{"compound": "cubic MgTiAuCu", "space_group": "F4̄3m", "method": "PBEsol", "atomic volume [Å^3/atom]": 16}